Calculated properties

Formula  Symmetry  Case  Functional  Cl–C nearest-neighbour bond length for charge +1 [Å]  Cl–C nearest-neighbour bond length for charge 0 [Å]
3C-carborundum  #216  chlorine at an interstitial site  DD-RSH-CAM  1.66  1.67